* tetragonal PtBaK2O4 [I-4m2, no. 119], (001) plane strained biaxially by +2%, remaining dimensions unchanged: DFT-PBEsol DOS within ~0.2 eV of E_F 1.419 states/eV per atom, strain energy 7.799 meV atom⁻¹, mean in-plane stress (negative in compression) 3.585 GPa